Simulation summary

r2SCAN+rVV10 predicts that CoCu3Mg2 (R-3m, rhombohedral) has a formation energy of 0.06 eV/atom.
PET-OMat-S (machine-learned potential) gives Ca2PdZn2 (Immm, orthorhombic) a formation energy of -0.49 eV/atom.